Q: What does DFT (r2SCAN) give for CdO in Fm-3m (-0.8% biaxial strain in the (001) plane)?
A: The calculated density is 8.153 g/cm^3, the mean NN distance is 2.343 angstrom, the shortest center-to-vertex distance in the O coordination polyhedron is 2.343 angstrom, the distance from O to its farthest first-shell neighbor is 2.381 angstrom and the strain component in the direction normal to (001) is 0.814 %.
In experiments on unstrained CdO (rock-salt, Fm-3m), the density is 8.2 g/cm³.

Q: What does DFT (r2SCAN) give for Sr2SnPtO6 in Fm-3m?
A: The calculated density is 7.481 g/cm^3, the mean NN distance is 2.171 angstrom, the unit cell dimension a is 8.038 angstrom and the avg. NN distance at the Sn site (6 neighbors) is 2.018 angstrom.

Task: estimate the DFT (PBEsol) result for AgLiIn2Te4 in Aem2.
Answer: calculated density 5.431 g/cm^3, mean NN distance 2.723 angstrom, unit cell dimension a 9.067 angstrom, b-axis lattice constant 9.089 angstrom and c-axis lattice parameter 12.69 angstrom

Task: estimate the DFT (r2SCAN) result for Hg4SSe2Te in C2.
Answer: calculated density 7.721 g/cm^3, mean NN distance 2.648 angstrom, unit cell dimension a 8.817 angstrom, b-axis lattice constant 24.78 angstrom, c-axis lattice parameter 6.230 angstrom and β (conventional cell) 134.9 deg

Task: estimate the DFT (r2SCAN) result for Mg4NiSTe4 in I-4.
Answer: calculated density 3.924 g/cm^3, mean NN distance 2.515 angstrom, unit cell dimension a 9.828 angstrom, c-axis lattice parameter 6.120 angstrom and avg. NN distance at the Ni site (4 neighbors) 2.562 angstrom

Task: estimate the DFT (r2SCAN) result for CoAl6Ge2 in P-62m (P-62m chemical order, 42% hetero-pairs).
Answer: calculated density 4.138 g/cm^3, mean NN distance 2.474 angstrom, unit cell dimension a 6.597 angstrom and c-axis lattice parameter 7.797 angstrom

Q: What does DFT (r2SCAN) give for BaSrMn4O8 in P-31m?
A: The calculated density is 4.526 g/cm^3, the mean NN distance is 1.987 angstrom, the unit cell dimension a is 5.524 angstrom, the c-axis lattice parameter is 7.950 angstrom and the avg. NN distance at the Mn site (4 neighbors) is 1.876 angstrom.

Q: What does DFT (r2SCAN) give for Ru2Sn3Pb in Fmm2?
A: The calculated density is 10.53 g/cm^3, the mean NN distance is 2.797 angstrom, the unit cell dimension a is 5.816 angstrom, the b-axis lattice constant is 9.188 angstrom, the c-axis lattice parameter is 9.039 angstrom and the avg. NN distance at the Ru site (10 neighbors) is 2.834 angstrom.